DFT results

r²SCAN with HSE06 band edges gives the Zr_La defect in La6MoO12 (No. 148) (growth conditions most conducive to defect formation) (remark: further charges may be stable) a defect formation enthalpy with the Fermi energy at midgap of 0.00 eV.
r²SCAN with HSE06 band edges predicts that the N_Al defect in Ca3AlN3 (No. 14) has a zero-phonon transition energy for hole capture by the q = +1 defect of 1.83 eV, a reorganisation energy λ for hole capture by a centre of charge +1 of 0.71 eV, an average phonon energy ⟨ħω⟩ for hole trapping at a defect of charge +1 of 78 meV, a lower bound on the electron–phonon coupling strength (Huang–Rhys S) for hole capture at defect charge +1 of 9.1, a classical hole capture barrier (q = +1) of 0.44 eV and a vertical emission energy for radiative hole capture by the +1 state of 1.12 eV.
r²SCAN+rVV10 predicts that CaBi2 (No. 63) has an energy of the lowest-lying plasmon of 12.81 eV.
HSE06 gives the Ag_Ta defect in melt-quenched amorphous Ta28.57O71.43 (at.%) (averaged over sites) (remark: this method missed its lab check; a learned potential made the glass) an E_t − E_V, vertical transition -3 → -4 of 3.87 eV, an E_C − E_t, vertical transition -3 → -4 of 1.01 eV, an E_t − E_V, vertical transition -4 → -3 of 1.20 eV and an E_C − E_t, vertical transition -4 → -3 of 3.68 eV.